DFT results

According to r2SCAN+rVV10, without spin-orbit coupling, at 300 K, HgGa4As4S [R3m] has a density-of-states mass of the electrons of 0.06 mₑ and a density-of-states mass of the holes of 0.90 mₑ. According to a calculation of effective masses (r2SCAN on HSE06+D3's structure, without spin-orbit coupling), Ga<sub>2</sub>S<sub>5</sub> [C2/c, monoclinic] has a density-of-states mass of the electrons of 0.95 mₑ, a density-of-states mass of the holes of 2.20 mₑ, a mean hole mass of 1.29 mₑ, an electrons' least distance to the next band, among the states near their edge of 0.00 eV, an electron mass in the lightest direction of 0.22 mₑ and an electron mass in the heaviest direction of 16.56 mₑ. According to r2SCAN, without spin-orbit coupling, at 300 K, chalcopyrite silver gallium sulfide has a density-of-states mass of the electrons of 0.18 mₑ and a density-of-states mass of the holes of 1.20 mₑ. According to r²SCAN, Sc<sub>2</sub>GeTe<sub>4</sub> [R-3m, rhombohedral] has a density-of-states mass of the electrons of 5.70 mₑ, a density-of-states mass of the holes of 1.32 mₑ, an electrons' least distance to the next band, among the states near their edge of 0.00 eV, an electron mass in the lightest direction of 1.22 mₑ, an electron mass in the heaviest direction of 2.48 mₑ and a distance from the electrons' edge to the other spin's of 0.00 eV. According to r2SCAN+rVV10, Ca<sub>3</sub>PN [Pm-3m, cubic] has a density-of-states mass of the electrons of 0.66 mₑ, a density-of-states mass of the holes of 0.83 mₑ, an electrons' least distance to the next band, among the states near their edge of 0.00 eV, an electron mass in the lightest direction of 0.39 mₑ, an electron mass in the heaviest direction of 0.39 mₑ and a distance from the electrons' edge to the other spin's of 0.00 eV. At the r2SCAN+rVV10 level, Cd<sub>2</sub>TeS [P-4m2, tetragonal] shows a density-of-states mass of the electrons of 0.12 mₑ, a density-of-states mass of the holes of 1.48 mₑ, an electrons' least distance to the next band, among the states near their edge of 2.34 eV, an electron mass in the lightest direction of 0.12 mₑ, an electron mass in the heaviest direction of 0.13 mₑ and a distance from the electrons' edge to the other spin's of 0.00 eV. At the r²SCAN level, SnWO4 [Pnna] shows a density-of-states mass of the electrons of 4.43 mₑ, a density-of-states mass of the holes of 5.80 mₑ, an electrons' least distance to the next band, among the states near their edge of 0.00 eV, an electron mass in the lightest direction of 0.93 mₑ, an electron mass in the heaviest direction of 17.46 mₑ and a distance from the electrons' edge to the other spin's of 0.00 eV. According to a calculation of effective masses (r2SCAN on HSE06's structure, without spin-orbit coupling), InAl3P4 [P-43m] has a density-of-states mass of the electrons of 1.16 mₑ, a density-of-states mass of the holes of 2.80 mₑ, a mean hole mass of 0.64 mₑ, an electrons' least distance to the next band, among the states near their edge of 0.00 eV, an electron mass in the lightest direction of 0.46 mₑ and an electron mass in the heaviest direction of 0.46 mₑ. At the r2SCAN+rVV10 level, Ag<sub>2</sub>SnSe<sub>2</sub>S [Cmc2<sub>1</sub>, orthorhombic] shows a density-of-states mass of the electrons of 0.08 mₑ, a density-of-states mass of the holes of 2.05 mₑ, an electrons' least distance to the next band, among the states near their edge of 1.12 eV, an electron mass in the lightest direction of 0.06 mₑ, an electron mass in the heaviest direction of 0.12 mₑ and a distance from the electrons' edge to the other spin's of 0.00 eV. According to a calculation of effective masses (r2SCAN on HSE06's structure, without spin-orbit coupling), CsCl<sub>3</sub> [Pnma, orthorhombic] has a density-of-states mass of the electrons of 20.89 mₑ, a density-of-states mass of the holes of 12.92 mₑ, a mean hole mass of 5.56 mₑ, an electrons' least distance to the next band, among the states near their edge of 0.00 eV, an electron mass in the lightest direction of 24.63 mₑ and a distance from the electrons' edge to the other spin's of 0.00 eV. At the a calculation of effective masses (r2SCAN on HSE06's structure, without spin-orbit coupling) level, InAlO3 [P63/mmc] shows a density-of-states mass of the electrons of 0.30 mₑ, a density-of-states mass of the holes of 6.21 mₑ, a mean hole mass of 2.01 mₑ, an electrons' least distance to the next band, among the states near their edge of 1.46 eV, an electron mass in the lightest direction of 0.30 mₑ and an electron mass in the heaviest direction of 0.31 mₑ. According to r2SCAN+rVV10, Au<sub>2</sub>(SeO<sub>3</sub>)<sub>2</sub>(SeO<sub>4</sub>) [Cmc2<sub>1</sub>, orthorhombic] has a density-of-states mass of the electrons of 0.83 mₑ, a density-of-states mass of the holes of 5.06 mₑ, an electrons' least distance to the next band, among the states near their edge of 0.21 eV, an electron mass in the lightest direction of 0.23 mₑ, an electron mass in the heaviest direction of 2.35 mₑ and a distance from the electrons' edge to the other spin's of 0.00 eV.